{"formula": "t-zirconium(IV) oxide", "case": "sodium incorporated on the zirconium sublattice (Na_Zr)", "xc": "DFT (r2SCAN)", "remark": "this charge state isn't settled", "r_min(Na–O), charge state q = +3 [Å]": 2.17, "distance of the Na atom from the lattice site, charge +3 [Å]": 0.36, "r_min(Na–O), charge state q = -1 [Å]": 2.23, "distance of the Na atom from the lattice site, charge -1 [Å]": 0.08}